{"formula": "beta-Si3N4", "sg": "P6_3/m", "case": "Zr incorporated on the Si sublattice (Zr_Si), charge -1, spin 1/2, about Cs symmetry, nucleus: N with 3 Si at 1.73 to 1.76 Å, 3.16 Å from the atom with the most spin", "xc": "r²SCAN on HSE06 geometries", "quadrupole coupling eQVzz/h of ¹⁴N [MHz]": -2.08, "net spin on the atom (in its Voronoi cell) [electrons]": 0.052}
{"formula": "wurtzite AlN", "sg": "P6_3mc", "case": "Al on the N site (Al_N), charge +1, spin 3/2, about C3v symmetry, nucleus: N with 4 Al at 1.86 to 1.91 Å, 3.19 Å from the atom with the most spin, mean of 6 alike", "xc": "r²SCAN on HSE06 geometries", "remark": "the sign means little, as η is near 1", "quadrupole coupling eQVzz/h of ¹⁴N [MHz]": -0.33}
{"formula": "sinoite (Si2N2O)", "case": "oxygen–silicon divacancy (V_O–V_Si), charge 0, spin 1, about C1 symmetry, nucleus: N with 2 Si at 1.65 to 1.66 Å, 3.04 Å from the atom with the most spin", "xc": "r²SCAN on HSE06 geometries", "remark": "the ground state is unsure", "quadrupole coupling eQVzz/h of ¹⁴N [MHz]": -1.89, "net spin on the atom (in its Voronoi cell) [electrons]": 0.241}
{"formula": "wurtzite GaN", "sg": "P63mc", "case": "interstitial Ti, charge +2, spin 1, about C3v symmetry, nucleus: N with 4 Ga at 1.91 to 1.95 Å, 4.14 Å from the atom with the most spin, mean of 3 alike", "xc": "r²SCAN on HSE06 geometries", "quadrupole coupling eQVzz/h of ¹⁴N [MHz]": 0.30, "net spin on the atom (in its Voronoi cell) [electrons]": 0.005}